SrPdBN (P4/nmm) by r2SCAN => G-modulus 57.2 GPa, Young's modulus 146 GPa, lateral contraction ratio ν 0.28, mass density 6.13 g cm⁻³, incompressibility K 110 GPa, A^U 0.34
Cu5Ag2 (I4/mmm) by r2SCAN => G-modulus 30.6 GPa, Young's modulus 85.5 GPa, lateral contraction ratio ν 0.40, mass density 9.63 g cm⁻³, incompressibility K 137 GPa, A^U 11